Simulation summary

Within optB88-vdW on rev-vdW-DF2 geometries, an ordered monolayer of the phosphonic acid C12H27O3P (R-PO(OH)2 → RPO3* + H2, R = dodecyl) on clean Pt(111) single-crystal surface (remark: not checked against measurements; a small difference, which magnifies errors) is found to have a reaction energy per added molecule (on going from 3.75 to 4.28 per nm², negative if favourable) of -1.7 eV and a reaction energy per added molecule (on going from 4.28 to 5.00 per nm², negative if favourable) of -0.8 eV.
Within binary-encounter-Bethe (BEB) theory on G0W0 levels//ωB97X-D3(BJ), gaseous BMeI (name: iodo(methyl)boron) (remark: not checked against measurements) is found to have a total electron-impact ionization cross section at 8 eV of 0.00594 Å², a total electron-impact ionization cross section at 10 eV of 0.288 Å², a total electron-impact ionization cross section at 12 eV of 1.14 Å², a total electron-impact ionization cross section at 15 eV of 2.74 Å², a total electron-impact ionization cross section at 20 eV of 5.44 Å² and a total electron-impact ionization cross section at 30 eV of 8.71 Å².
A C atom (in CH3; bonded to 3 H, and to Ti of the surface; one of 2 alike) of the adsorbed product of the step InMe2* → InMe* + Me* (earlier: InMe3 dissociates at its bond to Me) on clean (100) surface of TiN (adsorbate coverage of 0.86 per nm²) was studied in r²SCAN ΔSCF on r²SCAN+rVV10 geometries (remark: its lab check passed, but had no case like this; the program warned about the relaxation's electronic state; the product may have lower forms), where its core-level C 1s binding energy (from the Fermi level, calibrated to one measured line) equals 283.12 eV.
An ordered monolayer of the thiol C8H18S (R-SH → RS* + ½ H2, R = octyl) on bare tetragonal W2N(001), of the β-Mo2N type (3.64 molecules per nm², 2 per cell) was studied in optB88-vdW on rev-vdW-DF2 geometries (remark: this kind of calculation missed its lab check; such changes were mostly too negative; noisy by about 0.05 eV), where its change in work function on coating equals -0.83 eV.